a-InGaZnO (In:Ga:Zn = 1:1:2), Ga atom (bonded to 4 O; 3.30 Å from the defect) at interstitial H (charge -1; as a hydroxyl; nearest metals Zn at 2.5 Å, In at 2.6 Å, Zn at 2.6 Å, Zn at 2.9 Å and Zn at 3.0 Å) / r2SCAN (remark: such values missed their lab check; a learned potential made the glass; it may ionize in a larger cell; metals trap two of the electrons, and in HSE06 such forms are almost never as stable as charge +1; includes a lasting rearrangement of the glass) / quadrupole coupling C_Q of ⁷¹Ga 8.5 MHz / field-gradient asymmetry η 0.56
dried a-SiO₂ with strained, exposed Si atoms and 1.4 free OH groups per nm², C atom (in C5H13AlO; bonded to 3 H and C; one of 2 alike) of reacted AlMe2(OiPr) (inserted into a surface Si-O bond), coverage 0.69 per nm² / HSE06 ΔSCF on r2SCAN+rVV10 geometries (remark: its lab check passed, but had no case like this; one small patch, and a learned potential made the glass; the surface is metastable, as it has a lower form; other products may be lower) / core-level C 1s binding energy (from the vacuum level of the adsorbate-free surface, calibrated to one measured line) 291.21 eV